Relaxed structures from a DFT study of O on C's site at the C core of the Lomer edge dislocation in SiC (F-43m)

They can include metastable forms and reference structures, such as a clean host or a free molecule. Learned potentials proposed many of the starting structures, and made any amorphous part.

The defect in the dipole's cell (C279OSi280), relaxed in r2SCAN:
560
Lattice="15.3561 -15.482 -1.5404 15.3562 15.482 1.5401 0 0 12.3218" pbc="T T T"
C 17.036 -12.673 0.01
C 14.019 -12.577 0.012
Si 15.768 -9.368 0.007
Si 18.843 -9.425 0.004
Si 12.748 -9.308 0.002
Si 9.737 -9.208 -0.001
C 20.437 -8.352 0.001
C 14.285 -8.252 0.002
C 17.328 -8.288 0.003
C 8.192 -8.194 -0.001
C 11.275 -8.202 0.001
Si 6.641 -5.156 0
Si 9.722 -5.158 0
Si 12.732 -5.067 0
Si 15.729 -4.983 0.001
Si 18.815 -4.948 0.001
Si 21.946 -4.901 0
Si 25.076 -4.92 0
C 8.181 -4.172 0
C 5.166 -4.05 0
C 11.193 -4.055 0
C 14.161 -3.902 0
C 17.21 -3.858 0
C 20.326 -3.799 0
C 26.679 -3.842 0
C 23.498 -3.729 0
Si 7.043 -1.038 0
Si 9.339 -1.039 0
Si 27.862 -0.81 0
Si 4.203 -0.666 0
Si 12.201 -0.676 0
Si 25.422 -0.682 0
Si 15.254 -0.581 0
Si 1.191 -0.516 0
Si 18.362 -0.519 0
Si 21.565 -0.392 0
Si 15.423 -13.689 0.053
C 15.081 -14.874 1.484
C 18.782 -10.542 1.546
C 12.696 -10.363 1.541
Si 8.186 -7.181 1.539
Si 11.272 -7.182 1.541
Si 14.289 -7.186 1.542
Si 17.329 -7.18 1.544
Si 20.432 -7.206 1.543
Si 23.531 -7.225 1.544
C 6.637 -6.172 1.54
C 9.732 -6.172 1.54
C 12.776 -6.112 1.541
C 15.788 -6.075 1.542
C 18.866 -6.072 1.542
C 21.975 -6.053 1.544
Si 8.181 -3.171 1.541
Si 5.239 -3.01 1.541
Si 11.122 -3.014 1.541
Si 14.039 -2.818 1.54
Si 17.092 -2.757 1.54
Si 20.241 -2.675 1.541
C 6.763 -2.044 1.54
C 9.6 -2.047 1.541
C 12.443 -1.756 1.54
C 3.917 -1.744 1.538
C 15.463 -1.668 1.54
C 18.554 -1.614 1.541
C 21.751 -1.503 1.546
Si 6.257 1.442 1.542
Si 10.148 1.433 1.541
Si 3.096 1.624 1.55
Si 13.336 1.597 1.54
Si 16.43 1.66 1.54
Si 19.459 1.75 1.539
Si 27.777 1.824 1.543
Si 24.902 2.037 1.529
Si 22.297 2.061 1.531
C 8.19 2.406 1.541
C 4.803 2.666 1.542
C 11.601 2.653 1.54
C 14.772 2.755 1.54
C 17.831 2.825 1.54
C 20.734 3.031 1.535
C 26.439 3.051 1.542
C 23.597 3.286 1.53
Si 6.626 5.944 1.542
Si 9.753 5.937 1.541
Si 12.905 6.035 1.54
Si 15.988 6.083 1.54
Si 19 6.16 1.539
Si 22.012 6.269 1.537
C 8.184 7.098 1.541
C 11.297 7.119 1.54
C 14.418 7.175 1.54
C 17.457 7.219 1.54
C 20.466 7.274 1.539
Si 18.98 10.423 1.54
Si 12.868 10.521 1.54
Si 15.972 10.507 1.54
C 14.476 11.631 1.54
C 17.541 11.596 1.54
Si 17.158 -11.59 1.559
Si 14.12 -11.518 1.561
C 15.699 -10.452 1.554
Si 26.715 -2.736 1.566
Si 23.474 -2.595 1.573
C 28.374 -1.678 1.576
C 25.146 -1.604 1.616
Si 28.681 -0.528 3.05
C 16.215 13.887 3.045
Si 15.319 -13.796 3.073
C 16.98 -12.708 3.079
C 13.927 -12.632 3.079
Si 15.761 -9.37 3.09
Si 18.837 -9.428 3.086
Si 12.743 -9.31 3.082
Si 9.732 -9.209 3.079
C 20.435 -8.353 3.084
C 14.281 -8.252 3.083
C 17.324 -8.288 3.086
C 8.189 -8.194 3.079
C 11.272 -8.203 3.08
Si 6.643 -5.158 3.08
Si 9.722 -5.159 3.081
Si 12.732 -5.066 3.081
Si 15.73 -4.982 3.081
Si 18.817 -4.946 3.082
Si 21.949 -4.907 3.091
Si 25.088 -4.92 3.095
C 8.182 -4.173 3.081
C 5.169 -4.051 3.08
C 11.193 -4.055 3.081
C 14.162 -3.902 3.081
C 17.212 -3.857 3.081
C 20.332 -3.799 3.083
C 26.701 -3.844 3.103
C 23.504 -3.748 3.101
Si 7.038 -1.037 3.081
Si 9.337 -1.038 3.081
Si 4.18 -0.667 3.082
Si 12.2 -0.676 3.081
Si 1.126 -0.557 3.078
Si 15.253 -0.581 3.081
Si 18.359 -0.517 3.081
Si 21.554 -0.375 3.08
Si 25.486 -0.407 3.076
C 5.901 0.383 3.08
C 10.48 0.376 3.081
C 2.808 0.533 3.079
C 13.58 0.515 3.081
C 16.669 0.575 3.081
C 19.768 0.667 3.082
C 27.336 0.698 3.058
C 22.735 1.056 3.081
C 24.369 1.055 3.083
Si 8.193 3.575 3.082
Si 4.923 3.771 3.085
Si 11.473 3.758 3.081
Si 14.616 3.848 3.08
Si 17.668 3.914 3.08
Si 20.625 4.089 3.075
Si 26.496 4.101 3.077
Si 23.566 4.268 3.069
C 6.603 4.782 3.082
C 9.781 4.775 3.081
C 12.976 4.917 3.08
C 16.075 4.991 3.08
C 19.066 5.102 3.078
C 22.031 5.257 3.074
C 25.086 5.268 3.079
Si 11.284 8.266 3.082
Si 14.399 8.289 3.08
Si 17.438 8.291 3.079
Si 20.456 8.298 3.079
C 9.72 9.417 3.087
C 12.85 9.398 3.082
C 15.933 9.408 3.077
C 18.946 9.373 3.078
Si 17.657 12.695 3.066
Si 14.55 12.751 3.059
C 15.067 -14.893 4.621
Si 17.129 -11.615 4.621
Si 14.08 -11.549 4.621
C 18.765 -10.553 4.621
C 15.672 -10.473 4.621
C 12.682 -10.365 4.621
Si 8.186 -7.183 4.62
Si 11.271 -7.183 4.621
Si 14.288 -7.184 4.621
Si 17.331 -7.177 4.621
Si 20.433 -7.207 4.624
Si 23.536 -7.227 4.626
C 6.638 -6.173 4.62
C 9.732 -6.173 4.621
C 12.775 -6.112 4.621
C 15.789 -6.073 4.621
C 18.869 -6.07 4.622
C 21.978 -6.056 4.627
Si 8.185 -3.172 4.621
Si 5.246 -3.01 4.621
Si 11.123 -3.014 4.621
Si 14.041 -2.818 4.621
Si 17.097 -2.756 4.621
Si 20.256 -2.672 4.621
Si 26.814 -2.687 4.62
Si 23.53 -2.563 4.621
C 6.768 -2.045 4.621
C 9.601 -2.046 4.621
C 12.445 -1.756 4.621
C 3.926 -1.749 4.62
C 15.465 -1.668 4.621
C 18.561 -1.613 4.621
C 28.517 -1.606 4.616
C 21.772 -1.49 4.622
C 25.308 -1.5 4.628
Si 6.241 1.439 4.622
Si 10.146 1.434 4.621
Si 3.056 1.611 4.624
Si 13.333 1.597 4.621
Si 16.424 1.661 4.621
Si 19.447 1.754 4.62
Si 27.654 1.763 4.612
Si 22.265 2.078 4.619
Si 24.846 2.077 4.619
C 8.187 2.406 4.621
C 4.785 2.661 4.621
C 11.6 2.652 4.621
C 14.769 2.756 4.621
C 17.823 2.828 4.621
C 20.71 3.043 4.62
C 26.395 3.053 4.62
C 23.555 3.314 4.619
Si 6.623 5.942 4.624
Si 9.753 5.936 4.622
Si 12.906 6.035 4.621
Si 15.987 6.084 4.62
Si 18.998 6.16 4.618
Si 22.009 6.268 4.616
C 8.184 7.096 4.624
C 11.298 7.118 4.622
C 14.419 7.176 4.62
C 17.456 7.22 4.619
C 20.464 7.274 4.618
Si 18.982 10.426 4.614
Si 12.888 10.523 4.623
Si 15.98 10.507 4.614
C 14.495 11.638 4.609
C 17.545 11.604 4.608
Si 15.319 -13.796 6.168
C 16.98 -12.708 6.162
C 13.927 -12.632 6.162
Si 15.761 -9.371 6.152
Si 18.836 -9.43 6.156
Si 12.743 -9.31 6.159
Si 9.732 -9.209 6.163
C 20.433 -8.357 6.159
C 14.281 -8.252 6.159
C 17.324 -8.289 6.156
C 8.189 -8.194 6.162
C 11.272 -8.203 6.162
Si 6.646 -5.158 6.161
Si 9.724 -5.159 6.161
Si 12.733 -5.066 6.161
Si 15.732 -4.982 6.161
Si 18.822 -4.945 6.161
Si 21.961 -4.895 6.161
Si 25.113 -4.901 6.161
C 8.184 -4.173 6.161
C 5.174 -4.053 6.161
C 11.194 -4.055 6.161
C 14.163 -3.902 6.161
C 17.216 -3.857 6.161
C 20.34 -3.795 6.161
C 26.741 -3.807 6.161
C 23.537 -3.713 6.161
Si 7.037 -1.036 6.161
Si 9.337 -1.038 6.161
Si 4.177 -0.668 6.161
Si 12.2 -0.676 6.161
Si 1.123 -0.569 6.161
Si 15.254 -0.582 6.161
Si 18.36 -0.517 6.161
Si 28.72 -0.515 6.161
Si 21.557 -0.372 6.161
Si 25.537 -0.376 6.161
C 5.898 0.381 6.161
C 10.48 0.376 6.161
C 2.8 0.526 6.161
C 13.58 0.515 6.161
C 16.669 0.575 6.161
C 19.767 0.669 6.161
C 27.328 0.681 6.161
C 22.733 1.061 6.161
C 24.37 1.062 6.161
Si 8.19 3.573 6.161
Si 4.911 3.766 6.161
Si 11.473 3.757 6.161
Si 14.615 3.848 6.161
Si 17.664 3.916 6.161
Si 20.616 4.095 6.161
Si 26.484 4.102 6.161
Si 23.551 4.28 6.161
C 6.597 4.778 6.161
C 9.78 4.774 6.161
C 12.976 4.917 6.161
C 16.073 4.992 6.161
C 19.06 5.107 6.161
C 22.02 5.266 6.161
C 25.078 5.27 6.161
Si 11.293 8.265 6.164
Si 14.406 8.288 6.161
Si 17.441 8.291 6.159
Si 20.457 8.298 6.159
C 9.73 9.416 6.17
C 12.862 9.398 6.163
C 15.939 9.409 6.157
C 18.948 9.375 6.157
Si 14.62 12.733 6.154
Si 17.682 12.677 6.158
C 16.258 13.832 6.153
Si 17.158 -11.59 7.682
Si 14.12 -11.518 7.681
C 15.698 -10.452 7.688
C 18.782 -10.543 7.696
C 12.695 -10.363 7.701
Si 8.187 -7.181 7.703
Si 11.273 -7.182 7.701
Si 14.289 -7.185 7.699
Si 17.331 -7.18 7.697
Si 20.434 -7.208 7.696
Si 23.536 -7.227 7.695
C 6.638 -6.172 7.702
C 9.733 -6.172 7.702
C 12.777 -6.112 7.701
C 15.79 -6.075 7.7
C 18.869 -6.072 7.699
C 21.978 -6.057 7.694
Si 8.185 -3.172 7.701
Si 5.246 -3.01 7.701
Si 11.123 -3.014 7.701
Si 14.041 -2.818 7.701
Si 17.097 -2.756 7.701
Si 20.256 -2.672 7.701
Si 26.814 -2.687 7.702
Si 23.53 -2.563 7.701
C 6.769 -2.044 7.701
C 9.601 -2.046 7.701
C 12.445 -1.756 7.701
C 3.926 -1.749 7.702
C 15.465 -1.668 7.701
C 18.561 -1.613 7.701
C 28.517 -1.606 7.706
C 21.772 -1.49 7.701
C 25.308 -1.5 7.695
Si 6.24 1.439 7.7
Si 10.146 1.433 7.701
Si 3.056 1.611 7.698
Si 13.334 1.597 7.701
Si 16.425 1.661 7.701
Si 19.447 1.754 7.702
Si 27.654 1.763 7.71
Si 22.265 2.078 7.703
Si 24.846 2.077 7.703
C 8.187 2.406 7.701
C 4.785 2.66 7.701
C 11.6 2.652 7.701
C 14.769 2.756 7.701
C 17.823 2.828 7.701
C 20.71 3.043 7.702
C 26.395 3.053 7.702
C 23.555 3.314 7.704
Si 6.623 5.939 7.7
Si 9.755 5.934 7.701
Si 12.909 6.034 7.701
Si 15.989 6.084 7.702
Si 18.998 6.162 7.703
Si 22.008 6.269 7.705
C 8.184 7.091 7.701
C 11.301 7.115 7.701
C 14.422 7.175 7.701
C 17.457 7.222 7.702
C 20.464 7.276 7.704
Si 18.99 10.419 7.701
Si 12.906 10.527 7.701
Si 15.992 10.502 7.701
C 14.51 11.631 7.701
C 17.56 11.59 7.701
C 15.081 -14.874 7.758
Si 15.423 -13.69 9.188
C 17.036 -12.673 9.231
C 14.019 -12.578 9.23
Si 15.768 -9.368 9.234
Si 18.843 -9.426 9.237
Si 12.748 -9.308 9.24
Si 9.737 -9.208 9.243
C 20.438 -8.352 9.239
C 14.286 -8.252 9.24
C 17.329 -8.288 9.238
C 8.193 -8.193 9.243
C 11.276 -8.202 9.241
Si 6.643 -5.157 9.242
Si 9.723 -5.158 9.242
Si 12.733 -5.067 9.241
Si 15.731 -4.983 9.241
Si 18.817 -4.948 9.24
Si 21.949 -4.907 9.231
Si 25.088 -4.921 9.227
C 8.183 -4.173 9.242
C 5.169 -4.05 9.242
C 11.194 -4.055 9.241
C 14.162 -3.902 9.241
C 17.213 -3.858 9.241
C 20.331 -3.8 9.239
C 26.701 -3.844 9.219
C 23.503 -3.748 9.221
Si 7.038 -1.037 9.241
Si 9.337 -1.038 9.242
Si 4.18 -0.667 9.24
Si 12.2 -0.676 9.241
Si 1.126 -0.557 9.244
Si 15.254 -0.582 9.242
Si 18.359 -0.517 9.241
Si 21.554 -0.375 9.242
Si 25.486 -0.407 9.246
C 5.901 0.383 9.242
C 10.48 0.376 9.242
C 2.808 0.533 9.243
C 13.58 0.515 9.241
C 16.67 0.575 9.241
C 19.768 0.667 9.241
C 22.735 1.056 9.241
C 24.368 1.055 9.239
Si 8.193 3.574 9.24
Si 4.922 3.77 9.237
Si 11.475 3.757 9.242
Si 14.617 3.848 9.242
Si 17.669 3.914 9.242
Si 20.625 4.09 9.247
Si 26.496 4.101 9.245
C 6.602 4.78 9.24
C 9.783 4.774 9.241
C 12.978 4.916 9.242
C 16.076 4.991 9.242
C 19.066 5.103 9.244
C 22.031 5.258 9.248
C 25.086 5.268 9.243
Si 11.293 8.265 9.239
Si 14.406 8.288 9.242
Si 17.441 8.292 9.244
Si 20.457 8.3 9.245
C 9.73 9.416 9.232
C 12.862 9.398 9.24
C 15.939 9.41 9.245
C 18.947 9.376 9.246
Si 14.62 12.733 9.249
Si 17.681 12.677 9.244
C 16.258 13.832 9.249
Si 28.681 -0.528 9.272
C 27.336 0.698 9.264
Si 23.565 4.269 9.253
Si 23.474 -2.596 10.749
C 28.373 -1.678 10.746
C 25.146 -1.604 10.706
O 15.487 -14.592 10.782
Si 17.168 -11.581 10.782
Si 14.126 -11.505 10.782
C 18.788 -10.54 10.782
C 12.7 -10.358 10.782
C 15.706 -10.449 10.782
Si 8.187 -7.181 10.782
Si 11.273 -7.182 10.782
Si 14.29 -7.186 10.782
Si 17.331 -7.181 10.781
Si 20.433 -7.206 10.781
Si 23.532 -7.225 10.779
C 6.637 -6.171 10.782
C 9.733 -6.172 10.782
C 12.778 -6.113 10.782
C 15.789 -6.075 10.782
C 18.867 -6.072 10.781
C 21.975 -6.053 10.779
Si 8.181 -3.171 10.782
Si 5.239 -3.009 10.782
Si 11.122 -3.014 10.782
Si 14.039 -2.818 10.782
Si 17.092 -2.757 10.782
Si 20.241 -2.676 10.781
Si 26.715 -2.736 10.756
C 6.763 -2.044 10.782
C 9.6 -2.047 10.782
C 12.443 -1.756 10.782
C 3.917 -1.744 10.784
C 15.463 -1.669 10.782
C 18.554 -1.614 10.781
C 21.751 -1.504 10.776
Si 6.257 1.441 10.78
Si 10.148 1.433 10.782
Si 3.096 1.624 10.772
Si 13.336 1.597 10.782
Si 16.43 1.66 10.782
Si 19.459 1.751 10.783
Si 27.777 1.823 10.779
Si 24.902 2.037 10.793
Si 22.297 2.061 10.791
C 8.19 2.406 10.782
C 4.803 2.665 10.781
C 11.602 2.652 10.782
C 14.772 2.755 10.782
C 17.831 2.825 10.782
C 20.734 3.031 10.787
C 26.439 3.051 10.78
C 23.597 3.287 10.792
Si 6.627 5.943 10.779
Si 9.755 5.936 10.781
Si 12.907 6.035 10.782
Si 15.989 6.084 10.783
Si 19.001 6.16 10.784
Si 22.012 6.269 10.785
C 8.185 7.096 10.779
C 11.299 7.118 10.78
C 14.42 7.175 10.782
C 17.458 7.22 10.783
C 20.467 7.274 10.784
Si 18.982 10.427 10.788
Si 12.888 10.524 10.78
Si 15.979 10.508 10.789
C 14.494 11.638 10.794
C 17.545 11.604 10.794
C 5.912 0.386 12.322
C 10.48 0.376 12.322
C 2.837 0.543 12.322
C 13.581 0.515 12.322
C 16.672 0.575 12.322
C 19.775 0.663 12.322
C 27.828 0.944 12.322
C 22.773 1.02 12.322
C 24.464 0.978 12.322
Si 8.195 3.575 12.322
Si 4.929 3.773 12.322
Si 11.475 3.757 12.322
Si 14.618 3.848 12.322
Si 17.672 3.913 12.322
Si 20.63 4.088 12.322
Si 26.507 4.099 12.322
Si 23.575 4.268 12.322
C 6.606 4.783 12.322
C 9.783 4.775 12.322
C 12.977 4.917 12.322
C 16.077 4.99 12.322
C 19.07 5.102 12.322
C 22.037 5.256 12.322
C 25.094 5.268 12.322
Si 11.285 8.266 12.321
Si 14.399 8.289 12.322
Si 17.438 8.291 12.323
Si 20.456 8.299 12.323
C 9.72 9.417 12.316
C 12.851 9.398 12.321
C 15.933 9.408 12.325
C 18.946 9.373 12.324
Si 17.657 12.695 12.337
Si 14.55 12.751 12.344
C 16.215 13.887 12.358
